Computed values

crystal	symmetry	system	theory	remark	result
low-density amorphous InGaZnO4 (5.53 g/cm³)	-	Ga atom (neighbours O at 1.79, 1.85, 1.86 and 1.88 Å; nearest metal Ga at 2.99 Å; 2.33 Å from the defect) at interstitial H (charge +1; as a hydroxyl; nearest metals Ga at 2.3 Å, Zn at 2.6 Å, Zn at 2.7 Å, Ga at 2.9 Å and In at 3.1 Å)	HSE06 ΔSCF on r2SCAN geometries	not checked against measurements; a learned potential made the glass; without the cell's charged background, about 0.2 eV higher per unit of positive charge	Ga 2p core-level binding energy shift relative to the Ga average in the defect-free film 0.64 eV
dissociation of SnF2Cl2⁻ into SnFCl2⁻ and F in the gas phase	-	-	ωB97M-V//ωB97X-D3(BJ)	not checked against measurements	energy of dissociation at 0 K 3.03 eV
Ge–O bond cleavage in GeCl2(OH)-OGeH3 (a cluster model of GeO2) by HCl in aqueous solution	-	with 3 extra water molecules treated explicitly, 1 mol L⁻¹ preassembled etchant, via an associative pathway	r2SCAN-D4/SMD//B3LYP-D4	this method missed its lab check	overall free-energy barrier ΔG‡ (25 °C, largest climb from the reactants or any earlier minimum) 46.7 kJ mol⁻¹; log₁₀(k_TST/s⁻¹) per bond (25 °C, [preassociated etchant] = 1 M) 4.6
non-crystalline In–Ga–Zn oxide with [In]:[Ga]:[Zn] = 1:3:6	-	Ga atom (bonded to 5 O at 1.89 to 2.05 Å), non-defective cell, melt-quench realization 1	HSE06 on r2SCAN geometries	such values missed their lab check; a learned potential made the glass	C_Q(⁷¹Ga) 9.0 MHz
amorphous ternary oxide containing indium and gallium in a mole ratio of 1 to 5	-	In atom (neighbours O at 2.06, 2.08, 2.10 and 2.27 Å; nearest metal Ga at 3.02 Å; 1.94 Å from the defect) at an O vacancy (charge +1; the missing O was bonded to 1 In and 2 Ga; nearest metals Ga at 1.7 Å, In at 1.9 Å, Ga at 2.3 Å, Ga at 3.2 Å and Ga at 3.4 Å)	LAK on r2SCAN geometries	a learned potential made the glass; this form is never the stable one in HSE06	spin-up minus spin-down s-electron count in the atomic PAW sphere 0.038 electrons; p component of the local spin magnetization in the PAW sphere 0.037 electrons; spin-up minus spin-down d occupation in the atom's PAW sphere 0.017 electrons
aqueous cleavage of the Si-Si bond of SiH(OH)-SiH2 in the ring SiH(OH)(SiH2)3 (a cluster model of amorphous silicon) by F⁻	-	3 additional explicit water molecules, 1 M etchant, associative mechanism	PBE0-D3(BJ)/SMD//B3LYP-D4	this method missed its lab check	ΔG(separated reactants → reactant complex) at 25 °C 16.9 kJ mol⁻¹; activation free energy from the separated reactants to the first transition state (Si–F bond formation) at 25 °C 41.8 kJ mol⁻¹; ΔG(INT1, adduct) at 25 °C relative to separated reactants 22.4 kJ mol⁻¹; ΔG of the second intermediate vs. separated reactants (bond broken, new group bound to the center, 25 °C) -3.8 kJ mol⁻¹; Gibbs free energy of TS3 (H transfer) relative to the separated reactants at 25 °C 8.1 kJ mol⁻¹; Gibbs free energy of the product complex relative to the separated reactants at 25 °C -87.8 kJ mol⁻¹
bare Si(100) p(2×2) surface with tilted dimers	-	surface Si atom (bonded to 3 Si, and to P of the adsorbate; 0.5 Å below the adsorbate-free surface's top heavy atom) beside intact adsorbed PCl3, surface coverage 0.85 nm⁻²	PBEsol ΔSCF on r2SCAN+rVV10 geometries	its lab check passed, but had no case like this; at best metastable, as a reacted form is lower	silicon 2p3/2 ionisation energy referred to the adsorbate-free surface's vacuum level after calibration against a single measured line 104.90 eV; ΔBE(Si 2p3/2) vs. the substrate peak 0.56 eV
reaction Ir(CH2CHCH2)3(g) + AlCl3(g) + 3 H2(g) → IrAl(s) + 9/2 C2H4(g) + 3 HCl(g)	-	-	CCSD(T) with measured sublimation enthalpies and rev-vdW-DF2's formation energy of the solid	-	enthalpy change of the reaction at 298 K 1.32 eV
amorphous Si3N4 with 4.3 NH2 and 4.3 NH per nm²	-	reaction N-H* + Ge2H6 → N-GeH2(GeH3)* + H2, 1.16 nm² cell, gas at 10 Pa	transition-state theory on r2SCAN+rVV10	this method missed its lab check on sticking probabilities; its edge-sharing tetrahedra may be unusually reactive; one patch of a glass that a learned potential made; the slab has a lower form; with estimated vibrations	log10 of the pre-exponential factor for the reaction from the adsorbed state in s⁻¹ at 250 °C 12.8; log10 of the first-order rate constant for reaction of the adsorbed species, in s⁻¹, at 250 °C -5.0
the gas-phase dissociation FeF2(CO)3⁻ → FeF(CO)3⁻ + F	-	-	ωB97M-V//ωB97X-D3(BJ)	not checked against measurements; far from the other functionals; a ground state's spin is unsure; spin-contaminated	energy of dissociation at 0 K 3.71 eV
pair of neutral Sc and Fe atoms in vacuum	-	for the lowest state found, signed by the polarity of the iron end	scalar-relativistic r2SCAN	-	electric dipole moment at an internuclear distance of 1.8 Å -2.27 D
180° ferroelectric domain wall parallel to (010) in the polar orthorhombic (Pca2_1) phase of ZrO2	-	Pbca-type wall configuration (polar layers in register, tetragonal pattern reversed) at a biaxial strain of -1% across the polar axis	r2SCAN+rVV10	-	avg. Zr bond length, mid-domain 2.151 Å; average zirconium bond length at the domain wall 2.149 Å; average bond distance around Zr in the transition state of domain-wall migration 2.187 Å
CoCp2 adsorbed on Co/Si-terminated CoSi(100)	-	-	RPBE//rev-vdW-DF2	the same calculation in rev-vdW-DF2 missed its lab check	adsorption energy E_ads (negative = bound) -0.29 eV; ΔE_f (vs. Co(s), CH4(g), H2(g)) 13.28 eV
the reaction MoF4* → MoF3* + F* on Mo(110)	-	-	harmonic transition-state theory on r2SCAN+rVV10//rev-vdW-DF2	the same calculation in rev-vdW-DF2 missed its lab check on barriers	log10(k_f/s⁻¹) at 200 °C 7.3; log10(k_f/s⁻¹) at 300 °C 8.3; log10(k_f/s⁻¹) at 400 °C 9.0; log10 of the reverse rate constant in s⁻¹ at 300 °C, per site at unit coverages 7.4
reaction WCl6* + Al* → WCl5* + AlCl* on the W(110) surface	-	-	optB88-vdW//rev-vdW-DF2	the same calculation in rev-vdW-DF2 missed its lab check; a lower minimum lies just before the saddle; the saddle is mainly another motion than the bond's breaking; further bonds break past the saddle; the top lies below the separated reactants or products	E_act vs. separately adsorbed reactants -0.08 eV
gaseous C2F5CH2OH	-	name: 2,2,3,3,3-pentafluoro-1-propanol	binary-encounter-Bethe (BEB) theory on Hartree-Fock orbitals with an ωB97M-V threshold	not checked against measurements	electron energy at the ionization cross section maximum 116 eV
hydrogen transfer from adsorbed CH3NH2 to the Si-terminated HfSi(210) surface (b < c < a setting) to form adsorbed CH2NH2	-	-	rev-vdW-DF2	not checked against measurements	reaction energy at infinite separation of the adsorbed species 0.70 eV
pair of neutral S and Ru atoms in vacuum	-	lowest state found, E(AB) − E(A) − E(B)	scalar-relativistic LDA	not checked against measurements	V(r = 0.25 Å) 7619.3 eV; V(r = 0.3 Å) 5021.9 eV; V(r = 0.35 Å) 3494.8 eV; V(r = 0.4 Å) 2456.6 eV; V(r = 0.45 Å) 1750.0 eV; V(r = 0.5 Å) 1281.5 eV
dissociation of adsorbed CH3NCH2 into adsorbed CH3NCH and an adsorbed H atom on Al-terminated γ-TiAl(110)	-	-	harmonic transition-state theory on r2SCAN+rVV10//rev-vdW-DF2	the same calculation in rev-vdW-DF2 missed its lab check on barriers; the slab's lower magnetic state isn't used	log10(k_f/s⁻¹) at 200 °C 10.3; log10(k_f/s⁻¹) at 300 °C 10.8; log10(k_f/s⁻¹) at 400 °C 11.2; log10 of the reverse rate constant in s⁻¹ at 300 °C, per site at unit coverages 5.6; log10 of the reactive sticking probability at 300 °C 0.0
gaseous TiCl2Br⁻	-	triplet, anion of: bromodichlorotitanium	ωB97X-D3(BJ)	-	harmonic vibrational wavenumber (mode 1 of 6, in increasing order) 66 cm⁻¹; harmonic vibrational wavenumber (mode 2 of 6, in increasing order) 80 cm⁻¹; harmonic vibrational wavenumber (mode 3 of 6, in increasing order) 94 cm⁻¹; harmonic vibrational wavenumber (mode 4 of 6, in increasing order) 234 cm⁻¹; harmonic vibrational wavenumber (mode 5 of 6, in increasing order) 332 cm⁻¹; harmonic vibrational wavenumber (mode 6 of 6, in increasing order) 392 cm⁻¹
GaAl7N8	Cm	interstitial B, an ordered alloy	HSE06	a lower state may be missing; this method missed its lab check on levels	zero-phonon line for hole capture in charge state +1 2.81 eV; relaxation energy for hole capture in charge state +1 1.25 eV; ⟨ħω⟩ (h⁺ capture, initial q = +1) 89 meV; lower-bound Huang-Rhys factor for capture of a hole by the defect with charge +1 14.0; classical barrier ΔE_b for non-radiative hole capture in the +1 charge state 0.48 eV; luminescence band maximum for radiative capture of a hole by the defect with charge +1 1.56 eV
CoAl	Pm-3m	C trapped at a vacancy of Al	r2SCAN+rVV10 on rescaled r2SCAN geometries	not checked against measurements; run without spin, though r2SCAN would give the crystal moments	log10 of the vacancy concentration per host atom required to trap 50% of the C at 100 °C -33.2; log10 of the vacancy concentration per host atom required to trap 50% of the C at 400 °C -18.8; log10 of the vacancy concentration per host atom required to trap 50% of the C at 800 °C -12.1
Pca2₁ ZrO2 with Al on 12.5% and Nb on 12.5% of the cation sites	-	fully relaxed, single Zr24Al4Nb4O64 SQS	r2SCAN	not checked against measurements	unit-cell parameter a 5.344 Å; b lattice parameter 4.986 Å; lattice parameter c 5.056 Å
bare a-Al2O3	-	reaction Hf(NMe2)4 → Hf(NMe2)3* + NMe2* (Hf(NMe2)4 = tetrakis(dimethylamido)hafnium) at a full inhibitor layer of (dimethylamino)trimethylsilane (bound by SiMe3(NMe2) → SiC4H12N* + CH3*; 0.9 per nm²), surface cell area 1.11 nm²	optB88-vdW//r2SCAN+rVV10	not checked against measurements; an unconfirmed saddle; one patch of a glass that a learned potential made	E_TS relative to the separated reactants 0.14 eV; activation barrier from the adsorbed state 1.55 eV